First-principles data

monoclinic zirconium dioxide, C interstitial, charge -1, spin 1/2, about C1 symmetry, nucleus: C with 1 O at 1.40 Å and 3 Zr at 2.19 to 2.47 Å, part of the defect and with the most spin
functional: HSE06
remark: this charge is never the stable one
¹³C Fermi contact term a: 34.4 MHz
axial component b of the carbon-13 hyperfine tensor (A∥ = a + 2b): 53.1 MHz
local spin population from Voronoi analysis: 0.566 electrons
s contribution to the site's PAW-sphere spin magnetisation: 0.014 electrons
p-projected spin magnetization within the atom's PAW sphere: 0.283 electrons

loss of one H atom from adsorbed (CH3)3CNH2 to the Cu(111) surface, leaving CH3C(CH2)(CH3)NH2* and H*
functional: harmonic transition-state theory on RPBE//rev-vdW-DF2
base-10 logarithm of the forward reaction rate constant in s⁻¹ at 200 °C: -4.9
base-10 logarithm of the forward reaction rate constant in s⁻¹ at 300 °C: -1.9
base-10 logarithm of the forward reaction rate constant in s⁻¹ at 400 °C: 0.2
lg(k_rev/s⁻¹) at 300 °C, site-normalised, unit coverages: 7.2
reactive sticking coefficient at 300 °C (log10): -19.7

the reaction Ti(CH3)2Cp2* + H* → Ti(CH3)Cp2* + CH4* on Si-terminated C54-TiSi2(111)
functional: harmonic transition-state theory on optB88-vdW//rev-vdW-DF2
remark: the same calculation in rev-vdW-DF2 missed its lab check on barriers
log10 of the forward rate constant in s⁻¹ at 200 °C, per site at unit coverages: 1.7
log10 of the forward rate constant in s⁻¹ at 300 °C, per site at unit coverages: 3.6
log10 of the forward rate constant in s⁻¹ at 400 °C, per site at unit coverages: 5.0
lg(k_rev/s⁻¹) at 300 °C, site-normalised, unit coverages: -6.6

180° domain wall on the (110) plane of Pca2_1 HfO2, a twin that exchanges a and b, by the operation (b,-a,-c)
functional: HSE06 on r2SCAN+rVV10 geometries
remark: not checked against measurements
calculated bandgap (of a single domain, on the supercell's k-mesh): 6.13 eV
calculated bandgap (with the walls, on the supercell's k-mesh): 6.02 eV
valence band maximum relative to that of a single domain: 0.03 eV
ΔE_CBM (vs. single domain): -0.08 eV

boron nitride [F-43m, #216], Ru interstitial, in the lowest form on its migration path
functional: HSE06
remark: a rival form or path lies close; not checked against measurements
charge-state +1 relaxation volume, Fermi level pinned to the valence band edge: 23.1 Å³
relaxation volume in charge state +1 with the Fermi level at the conduction band minimum: 23.6 Å³

3C-silicon carbide [F-43m, #216], P atom occupying a Si lattice site, charge +1
functional: r2SCAN
P-C bond length (4 nearest C atoms): 1.82 Å
P–C bond-stretching stiffness for each of the 4 C atoms closest to P: 9.8 eV/Å²

the gas-phase dissociative electron attachment e⁻ + BMe2(NHMe) → BMe(NHMe) + CH3⁻
functional: PBE0-D3(BJ)//ωB97X-D3(BJ)
remark: not checked against measurements
thermodynamic threshold (T = 0 K): 4.32 eV

a-HfO2/a-In2O3 interface with a nearby oxygen vacancy, 0.5 Å into the amorphous In2O3 from interface 2, at a site bonded to 1 Hf + 2 In
functional: TASK
remark: one site in one model; a metastable level in HSE06; the glass itself may hold the carrier; the same calculation in HSE06 missed its lab check
+1/0 trap level above the valence band edge of amorphous In2O3: 1.96 eV